orthorhombic NiFe3O6 [No. 65], -4.5% uniaxial deformation along [001]; PET-OMat-S (machine-learned potential); energy relative to the unstrained cell 15.66 meV/atom; uniaxial stress, positive in tension -10.56 GPa
monoclinic Ta6W [No. 12], ε_biax = +4.5% in the (010) plane; EAM (force field); energy relative to the unstrained cell 55.65 meV/atom; mean in-plane stress, positive in tension 11.12 GPa
trigonal BiS [No. 164], shear strain of +3.6% between the [1-100] and [0001] directions; r2SCAN+D3(BJ); energy relative to the unstrained cell 2.222 meV/atom; shear stress 0.744 GPa
cubic NpSn3 [No. 221], ε_biax = +3% in the (001) plane; PET-OMat-S (machine-learned potential); energy relative to the unstrained cell 5.105 meV/atom; mean in-plane stress, positive in tension 1.531 GPa
trigonal Sn2ZnCdTe4 [No. 156], ε_biax = -1% in the (0001) plane; r2SCAN+rVV10; energy relative to the unstrained cell 1.523 meV/atom; mean in-plane stress, positive in tension -0.638 GPa
monoclinic Ta2Ru [No. 12], -2.4% uniaxial deformation along [100]; PET-OMat-S (machine-learned potential); energy relative to the unstrained cell 6.121 meV/atom; uniaxial stress, positive in tension -4.892 GPa
rhombohedral B2AsBi [No. 160], -2% uniaxial deformation along [11-20]; DFT-PBEsol; energy relative to the unstrained cell 4.432 meV/atom; uniaxial stress, positive in tension -4.186 GPa
rhombohedral Ga3AlAs3Sb [No. 160], +2.4% equibiaxial strain in (0001), other strain components zero; PET-OMat-S+D3(BJ) (machine-learned potential); energy relative to the unstrained cell 12.80 meV/atom; mean in-plane stress, positive in tension 3.305 GPa